{"compound": "Mn-Pt compound MnPt2", "space_group": "Immm, orthorhombic", "method": "HSE06", "remark": "not the ground state", "net magnetic moment [μB/atom]": 1.6}
{"compound": "MnCo2AuN (manganese cobalt gold nitride)", "space_group": "P4/mmm, tetragonal", "system": "at the lattice parameters of MnCo2CuN", "method": "LDA", "net magnetic moment [μB/atom]": 0.7}
{"compound": "NiWO4", "space_group": "P2/c", "system": "-0.75% biaxial strain in the (010) plane", "method": "HSE06", "remark": "not the ground state", "net magnetic moment [μB/atom]": 0.3}